DFT results

Ni diffusion along the Σ5(310)[001] STGB in fcc Al; DFT-PBEsol (remark: the same calculation in r2SCAN missed its lab check); Ni_Al–V_Al pair migration barrier along [001] 0.98 eV; Ni_Al–V_Al pair migration barrier along [13̄0] 1.14 eV; Ni interstitial(cy) migration barrier along [001] 0.92 eV; Ni interstitial(cy) migration barrier along [13̄0] 1.50 eV